Computed values

CrSi (100) (P4/nmm) (10.5 Å film) was studied in DFT (r2SCAN) (remark: doubtful), where its surface formation energy equals 2.20 J m-2.

Zr$_{\mathrm{Al}}^{0}$ in Zr$_2$Pd$_4$ZnAl (P$\bar{3}$m1) (72-atom cell, from the pure elements) was studied in DFT (r2SCAN) (remark: doubtful), where its energy of formation equals 1.40 eV.

Within SevenNet-0 (machine-learned potential), AgCuGa2Se4 (I-4) is found to have a heat of formation of -0.47 eV per atom.

Rh$_{\mathrm{Co}}$ in C15 TaCo$_2$ (1 in 16) was studied in MACE-MPA-0 (machine-learned potential), where its energy of substitution equals -0.11 eV.

A neutral In-on-Pd antisite (site 2 of 5) in Pd14InSb (P4/mmm) (32-atom cell) was studied in DFT (PBEsol), where its average DOS within approximately ±0.4 eV of the Fermi level equals 0.933 states/eV per atom.

Sc$_8$Te (10$\bar{1}$0) (P$\bar{6}$2m) (7.2 Å film) was studied in PET-OMat-S (machine-learned potential), where its surface formation energy equals 1.19 J m-2.

Within HISS, a (001) film of Ir2NiGe4 (about 11 Å thick (on the ordered crystal's own axes)) is found to have a work function of 4.82 eV.

Hf$_2$C (R$\bar{3}$m) was studied in DFT (PBEsol), where its theoretical band-gap energy equals 0.00 eV.

RbSrCl3 (rubidium strontium chloride) (#62) was studied in SOGGA (remark: doubtful: it includes the strain energy of another functional's geometry), where its heat of formation equals -2.27 eV per atom.

Within hybrid DFT (HSE06), V$_{\mathrm{Ru}}^{0}$ in filled skutterudite ThRu$_4$P$_{12}$ (34-atom cell, from the pure elements) (remark: doubtful: it includes the strain energy of another functional's geometry) is found to have an energy of formation of 6.89 eV.

C$_{\mathrm{N}}$ (next to 3 Al and 3 In) in Sc$_2$InAlN$_4$ (R3m) (1 in 16) was studied in DFT (PBEsol) (remark: doubtful: the cell isn't fully relaxed), where its theoretical widest DOS gap near the Fermi level E$_F$ equals 0.578 eV and its theoretical occupied-unoccupied gap equals 0.000 eV.

NaAgC$_2$ (110) (P4/mmm) (13.1 Å film) was studied in hybrid DFT (HSE06), where its ionization potential equals 6.00 eV.

Within vdW-DF2, CsTiO$_6$I (11$\bar{2}$0) (P312) (5.2 Å film) is found to have an E$_{vac}$ − E$_{CBM}$ of 4.87 eV.

Sc$_5$GeSe$_5$ (P$\bar{1}$) was studied in MGGAC, where its average DOS within approximately ±0.4 eV of the Fermi level equals 0.240 states/eV per atom.

Within hybrid DFT (HSE06), BaMgBiH (100) (P4/nmm) (9.4 Å film) is found to have a theoretical E$_g$^dir of 1.620 eV.

Tl$_2$TiO$_3$ (100) (Pnma) (12.6 Å film) was studied in DFT (PBEsol), where its ionization potential equals 5.38 eV.

Within DFT (r2SCAN), Y$_{21}$Se$_{13}$Cl (P3) is found to have an average DOS within approximately ±0.4 eV of the Fermi level of 0.666 states/eV per atom.

Y$_2$Pd$_2$In (P4/mbm) was studied in r²SCAN+SOC (remark: doubtful), where its average DOS within approximately ±0.2 eV of the Fermi level equals 0.444 states/eV per atom.

Within GAM, Fe$_{\mathrm{Cu}}$ (site 2 of 5) in Y$_2$Cu$_7$Al (P$\bar{4}$m2) (1 in 28) is found to have an average DOS within approximately ±0.4 eV of the Fermi level of 0.647 states/eV per atom and a largest atomic spin magnetic moment of 0.000 Bohr magnetons.

Ca$_2$Pt$_2$In (100) (C2/c) (19.3 Å film) was studied in hybrid DFT (HSE06) (remark: doubtful: it includes the strain energy of another functional's geometry), where its surface formation energy equals 1.05 J m-2.

Within DFT (r2SCAN), Ag$_2$Al$_6$As$_3$PTe$_4$ (Fmm2) is found to have a reciprocal of the direction-averaged inverse hole effective mass of 0.681 mₑ and an excess enthalpy over a mechanical mixture of P$\bar{4}$m2 AgAl$_3$As$_2$Te$_2$ and P$\bar{4}$m2 AgAl$_3$P$_2$Te$_2$ of 0.794 meV per atom.

Zr$_2$Ti$_2$N$_3$ (110) (C2/m) (9.0 Å film) was studied in DFT (PBEsol), where its work function equals 3.16 eV.

Within DFT (PBEsol), In$_2$AlTe$_4$ (I$\bar{4}$2m) (remark: without LO-TO splitting) is found to have a highest-frequency Γ mode without LO–TO splitting of 322 cm-1.

Al$_{\mathrm{Zn}}$ in CaScZn$_4$ (F$\bar{4}$3m) (1 in 16) was studied in DFT (r2SCAN), where its average DOS within approximately ±0.4 eV of the Fermi level equals 0.485 states/eV per atom.